First-principles data

PtZr3S6Se2 (space group R-3m), -0.8% uniaxial strain parallel to [0001] | DFT-HSE06 | mean atomic volume 23.2 Å³ per atom
LiBSe2 (space group I-42d), -0.5% uniaxial strain parallel to [001] | DD-r²SCANH | theoretical smallest valence-to-conduction band gap at the same k-point 3.275 eV | median energy of optical transitions 7.331 eV
C6H12N3OP (space group R3m) | rVV10 | harmonic mean of the directional hole effective masses 2.010 m0
Nb6CoPt (space group Pm-3) | DFT (LDA) | magnetic moment per atom 0.04 μB/atom